With PBE, we obtain for a sheet of Al6Se5S an ionization energy of 5.92 eV.
Calculations on a nanosheet of MoSSe with rSCAN (remark: doubtful) yield an ionization energy of 6.29 eV.
With LDA, we obtain for a nanosheet of ordered InTe0.5Se0.5 (+2% in-plane biaxial strain) an ionization energy of 5.44 eV.
With HSE06+D3(BJ), we obtain for a nanosheet of InScSe2Te (remark: doubtful) an ionization energy of 5.27 eV.
Calculations on a sheet of GeSnSe4 (on the lattice of ZrSnSe4) with revPBE yield an ionization energy of 5.75 eV.
With LDA, we obtain for a nanosheet of GeSb2Se2Te2 (uniaxially strained in-plane by -2%, normal to a shortest lattice vector) (remark: doubtful) an ionization energy of 4.51 eV.
Calculations on a nanosheet of MoS2 (in the MoSe2 lattice) with PBEsol yield an ionization energy of 5.75 eV.
Calculations on a nanosheet of Si4Ge2As3P3 with LDA (remark: doubtful) yield an ionization energy of 5.56 eV.
With LDA, we obtain for a sheet of PbZrBr6 (-1.5% biaxial strain in its plane) an ionization energy of 6.89 eV.
With SCAN, we obtain for a nanosheet of BiScSb2Se2Te4 (uniaxial strain εxx = +3%, x ∥ shortest lattice vector) (remark: doubtful) an ionization energy of 5.68 eV.
With PBE+D3(BJ), we obtain for a sheet of BiSbTe3 an ionization energy of 5.05 eV.
With PBEsol, we obtain for a nanosheet of As2Te3 (uniaxial strain εxx = +1.5%, x ∥ shortest lattice vector) an ionization energy of 4.83 eV.
With PBE+D3(BJ), we obtain for a nanosheet of BiSb3Te6 an ionization energy of 5.10 eV.
Calculations on a nanosheet of BN (uniaxial strain εxx = -2.4%, x ∥ shortest lattice vector) with r2SCAN yield an ionization energy of 5.99 eV.
With HSE06@PBE, we obtain for a nanosheet of Mo3SSe5 (remark: doubtful) an ionization energy of 5.42 eV.
With HSE06@PBE, we obtain for a nanosheet of ordered W0.5Mo0.5S2 an ionization energy of 6.02 eV.
Calculations on a sheet of Sb2Te2Se with PBE+D4 yield an ionization energy of 5.02 eV.
Calculations on a nanosheet of ordered W0.5Mo0.5O2 with PBE yield an ionization energy of 6.51 eV.
With vdW-DF2, we obtain for a nanosheet of ZrSSe (in the SnSSe lattice) an ionization energy of 6.38 eV.
With PBE, we obtain for a nanosheet of In3ScBi2Sb2Te12 (remark: doubtful) an ionization energy of 5.18 eV.
Calculations on a nanosheet of ZrHfS2Se2 with PBE yield an ionization energy of 5.80 eV.
Calculations on a nanosheet of TiPbCl3I3 (+1.6% in-plane biaxial strain) with PW91 (remark: doubtful) yield an ionization energy of 6.18 eV.
With PBE+D3(BJ), we obtain for a nanosheet of InTe an ionization energy of 5.07 eV.
With PBE+D4, we obtain for a nanosheet of Bi4O3Te3 an ionization energy of 5.17 eV.
Calculations on a nanosheet of ordered TiSe1.5S0.5 (+1.5% in-plane biaxial strain) with r2SCAN yield an ionization energy of 6.64 eV.
Calculations on a nanosheet of Sn2NBr with PW91 yield an ionization energy of 5.49 eV.
Calculations on a nanosheet of BiSbSeTe2 with PBE+D3(BJ) (remark: doubtful) yield an ionization energy of 5.15 eV.
Calculations on a sheet of BiInSTe2 with PBE (remark: doubtful) yield an ionization energy of 5.49 eV.
Calculations on a nanosheet of ordered W0.5Mo0.5O3 with LDA (remark: doubtful) yield an ionization energy of 8.45 eV.
With PBE, we obtain for a nanosheet of ordered ZrS0.5Se1.5 an ionization energy of 5.75 eV.
With PBEsol, we obtain for a nanosheet of SnO (uniaxial strain εxx = -3%, x ∥ shortest lattice vector) an ionization energy of 5.48 eV.
Calculations on a nanosheet of InSb3Te6 with r2SCAN (remark: doubtful) yield an ionization energy of 5.28 eV.